| Formula | Symmetry | Theory | Remark | Result |
|---|---|---|---|---|
| TiTaMo2Ge2 | P4mm | HSE06 | doubtful: the cell is unstable against strain in DFT | elastic stiffness constant C11 201.9 GPa; elastic stiffness constant C12 266.5 GPa; elastic stiffness constant C13 125.8 GPa; elastic stiffness constant C33 399.0 GPa; elastic stiffness constant C44 69.62 GPa |
| potassium metaarsenate | R-3 | r2SCAN | - | theoretical VBM–CBM gap 3.90 eV |